Computed values

RPBE predicts that the fcc copper (111) junction containing 45.2 oxygen atoms per square nanometre at the interface (listed from the bottom up, close-packed rows parallel, the two leads aligned) (remark: the same calculation in r2SCAN missed its lab check; an idealized interface; the parted faces rebuild; a lower structure may exist) has a W_sep at the weakest cut of 0.34 J/m^2.

r2SCAN predicts that the Σ75 (7-51)[11-2] symmetric tilt grain boundary in bcc Mo (remark: not checked against measurements) has a work of separation of 4.47 J/m^2.

PBEsol gives the bcc W(001) / 8.3 Cl atoms per nm² / bcc W(001) junction (listed from the bottom up, close-packed rows parallel) (remark: the same calculation in r2SCAN missed its lab check; an idealized interface; the parted faces rebuild) a W_sep at the weakest cut of 1.90 J/m^2.

r2SCAN gives the Σ3 (55-7)/(-1-13)[1-10] asymmetric tilt grain boundary in fcc Al (remark: not checked against measurements; a lower structure may exist) a work of separation of 1.59 J/m^2.